Calculated properties

| crystal | case | theory | remark | shortest bond length N-Si [Å] | longest bond length N-Si [Å] | bond length N-Hf (to the surface) [Å] | height above the adsorbate-free surface's top heavy atom [Å] |
|---|---|---|---|---|---|---|---|
| clean monoclinic HfO$_{2}$($\bar{1}$11) surface | N atom (in H6NSi2; bonded to 2 Si, and to Hf of the surface) of reacted trisilylamine (split into SiH3 (on O) and H6NSi2 (on Hf)), adsorbate coverage of 0.76 per nm² | r²SCAN+rVV10 | other products may be lower | 1.70 | 1.71 | 2.16 | 0.9 |